First-principles data

| Compound | Space group | Case | Theory | Remark | Result |
|---|---|---|---|---|---|
| Cs2Bi2O5 | P1, #1 | - | PBEsol | doubtful: a reported test of magnetic order or of stability may not show what is said of it | formation energy from the elements -1.3 eV/atom |
| Sc4Pt2CuZn(11-20) surface | R-3m, #166 | 9.2 Å thick layer | HSE06 | - | theoretical band gap 0.0 eV |
| MgY3Pd2CuAl2 | Amm2 | neutral Y vacancy (site 2 of 2), 36-atom cell | r2SCAN | - | DOS within ~0.4 eV of E_F 0.590 states/eV per atom |
| cubic MgO2 | - | Re_Mg, substituted fraction x = 1/8 | MACE-MPA-0 (machine-learned potential) | - | ΔE_sub 1.7 eV |
| ordered Pt3Si0.75Ge0.25 | P-42m, #111 | - | r2SCAN | - | DOS within ~0.4 eV of E_F 0.354 states/eV per atom |
| InGaSSe | R3m, #160 | Co_In (next to 1 Ga and 3 S), 12.5% Co-doped | HSE06+D3(BJ) | - | theoretical largest energy gap near the Fermi level 0.842 eV; theoretical E_gap (HOMO-LUMO) 0.298 eV; net μ_spin per cell 2 μB; highest spin magnetic moment among all atomic sites 2.299 μB |
| RbK4CuO2Se | P4/mmm, #123 | Cs_Rb, substituted fraction x = 1/4 | PBEsol+U | doubtful | theoretical largest energy gap near the Fermi level 1.530 eV |
| Zr4AuAs(101) surface | P4/mcc, #124 | 4.2 Å thick layer | r²SCAN+SOC | - | DOS within ~0.2 eV of E_F 1.060 states/eV per atom |
| WB4 | P6_3/mmc, #194 | neutral H_i, W-rich limit, 40-atom supercell | PBEsol | - | defect formation enthalpy ΔH_f 0.6 eV |
| Ca5YAg3 | Amm2 | - | PET-OMat-S (machine-learned potential) | - | bulk modulus 32 GPa |
| Sc3PTe | P-1 | neutral Sc vacancy (site 1 of 3), 30-atom cell, from the pure elements | r2SCAN | - | defect formation enthalpy ΔH_f 1.4 eV |
| TaRuCoAl | F-43m, #216 | Ga_Al, substituted fraction x = 1/8 | PBEsol | - | ΔE_sub 0.5 eV |
| Rb3SF | Pm-3m, #221 | - | HSE06 | - | theoretical band gap 3.0 eV |
| TiAl3 | C2/m, #12 | Nb_Ti, substituted fraction x = 1/9 | r2SCAN | - | length of lattice vector a 5.043 Å; unit-cell parameter b 2.912 Å; c-axis length 9.114 Å; doped-site bond distance d_avg, averaged over the 12 nearest neighbours 2.862 Å; ΔV_atom/V_atom 0.258 % |
| SnSb3 | R-3m | - | r²SCAN-L | - | DOS within ~0.2 eV of E_F 0.296 states/eV per atom |
| W3MoSSe7 | Pm, #6 | neutral W_Se (site 4 of 7), 24-atom host supercell | rVV10 | doubtful: the moment doesn't fit the electron count, so bands are partly filled on this k-mesh | net μ_spin per cell 0.626 μB; highest spin magnetic moment among all atomic sites 0.219 μB |
| HgZn4STe4(100) surface | Imm2, #44 | 8.5 Å thick layer | LDA | doubtful: it includes the strain energy of another functional's geometry | E_surf 0.5 J m-2 |
| Sr4Li3AgTe4F4 | I-42m, #121 | - | PBEsol | - | volume 22 Å³/atom |
| CdSnZnO3 | P2_1/m, #11 | Li_Zn, substituted fraction x = 1/4 | r²SCAN+rVV10 | - | ΔE_sub -0.2 eV |
| WO3 | P2_12_12_1, #19 | S_O (site 3 of 3), substituted fraction x = 1/24 | LDA | doubtful: it includes the strain energy of another functional's geometry | ΔE_sub 3.8 eV |
| PtAu3 | C2/m, #12 | neutral Va_Au (site 2 of 3), 32-atom host supercell | r²SCAN+SOC | - | DOS within ~0.4 eV of E_F 0.348 states/eV per atom |
| HfZr6N7 | C2/m, #12 | - | HSE12s | - | DOS within ~0.4 eV of E_F 0.272 states/eV per atom |
| Ni9PbGe2 | P-3m1 | - | r²SCAN+rVV10 | doubtful: the average over energy may be far from the value at the Fermi level itself, and can even change the other way | DOS within ~0.4 eV of E_F 0.721 states/eV per atom |
| PbSnSSe | R-3m | - | r²SCAN0 | - | theoretical largest energy gap near the Fermi level 0.918 eV; theoretical E_gap (HOMO-LUMO) 0.918 eV |
| PdNi3 | R-3m | (10-10) surface, 4.4 Å film | SOGGA | - | DOS within ~0.2 eV of E_F 1.854 states/eV per atom; spin polarization around the Fermi energy -79.28 %; highest spin magnetic moment among all atomic sites 0.846 μB |
| La2CrAl3 | P6_3/mmc, #194 | - | PBEsol | - | DOS within ~0.4 eV of E_F 0.719 states/eV per atom; spin polarization around the Fermi energy -14.12 %; highest spin magnetic moment among all atomic sites 2.815 μB |
| TiWNiCu | P4mm, #99 | Zr_Ti, 12.5% Zr-doped | SOGGA | - | net μ_spin per cell 0.000 μB; highest spin magnetic moment among all atomic sites 0.000 μB |
| GdCuS2 | P2_1/c, #14 | - | PBEsol | - | shortest interatomic distance d_min 2.273 Å |
| CrIr3(0001) surface | P6_3/mmc, #194 | 8.5 Å thick layer | r2SCAN | - | workfunction 5.2 eV |
| CsInVCl6(11-20) surface | P312, #149 | 13.0 Å thick layer | r²SCAN+rVV10 | not the ground state | conduction band minimum below the vacuum level 3.7 eV |
| NbNi4P2(001) surface | P4_2/mnm, #136 | 8.8 Å thick layer | r2SCAN | - | ⟨d_NN⟩ 2.257 Å; film thickness measured between the outermost atomic centers 7.158 Å; shortest interatomic distance d_min 2.179 Å |
| HgZn7S7Te | Pm, #6 | - | HSE06 | - | theoretical largest energy gap near the Fermi level 1.469 eV; theoretical E_gap (HOMO-LUMO) 1.469 eV |